* amorphous SiCaON (34.1 at.% Si, 3.4 at.% Ca, 44.4 at.% O and 18.1 at.% N): r2SCAN+rVV10 (remark: a learned potential made the glass; this method failed its lab check; its conductivities tend to be low) harmonic (Allen-Feldman) thermal conductivity at 600 K 1.23 W/(m·K)
* amorphous Zr-La-O (cation ratio Zr:La = 93:7): r2SCAN+rVV10 (remark: a learned potential made the glass) electronic contribution to the dielectric constant 4.70, static dielectric constant ε_0 23.7